DFT results

r2SCAN+rVV10 predicts that BaCuTe3Y (Cmcm, no. 63) (calculated at 300 K) has a frequency below which heat is carried in 100 nm grains (50%) of 43 cm-1 and a frequency below which heat is carried in 100 nm grains (90%) of 107 cm-1.